Simulation summary

crystal; space group; case; method; remark; result
β-silicon nitride; P6_3/m; Sc(Si); DD-RSH-CAM; -; "distance between Sc and its nearest neighbor N in the -3 charge state 1.99 Å; distance of the Sc atom from the lattice site, charge -3 0.30 Å"
amorphous InGaZnO4; -; "O atom (of a hydroxyl; neighbours Ga at 1.88 Å (which has 4 O), Zn at 2.06 Å (5 O); H at 0.992 Å; 0.99 Å from the defect) at interstitial H (charge +1; as a hydroxyl; nearest metals Zn at 2.3 Å, Ga at 2.4 Å, Zn at 2.8 Å, In at 3.0 Å and Ga at 3.1 Å), 1 eV broadening, energies calibrated against the measured ZnO peak"; r²SCAN with a full core hole; "such values missed their lab check; a learned potential made the glass; the structure isn't a minimum in HSE06; includes a lasting rearrangement of the glass"; "leading-edge position of the O K-edge XAS at σ_abs = 0.25 Mb 533.76 eV; absorption-weighted mean photon energy ⟨E⟩ at the O K edge from 528 to 548 eV 539.32 eV; O K-edge XANES peak energy (peak 1 of 3) 535.2 eV; energy of the 2nd of 3 peaks in the O K-edge XANES 537.5 eV; O K-edge absorption peak energy (3rd of 3 peaks) 539.3 eV"